Calculated properties

formula & system & theory & remark & log10 of the net rate per site in s⁻¹ at 150 °C, ignoring competing reactions & log10 of the net rate per site in s⁻¹ at 250 °C, ignoring competing reactions & log10 of the net rate per site in s⁻¹ at 350 °C, ignoring competing reactions & log10 of the net rate per site in s⁻¹ at 450 °C, ignoring competing reactions \\
\hline
β-Si3N4(0001) with 6.0 OH and 6.0 NH per nm² & reaction O-H* + Ru(cymene)(chd) → O-Ru(cymene)(chd·H)* (Ru(cymene)(chd) = (1,3-cyclohexadiene)(p-cymene)ruthenium), 1.50 nm² cell, gas at 10 Pa & transition-state theory on HSE06-D3(BJ)//r²SCAN+rVV10 & r2SCAN+rVV10 missed its lab check on sticking probabilities; a lower path may exist; the product can fall back, so it assumes a further step that takes 1 s; the slab has a lower form & -14.0 & -14.5 & -14.8 & -15.0 \\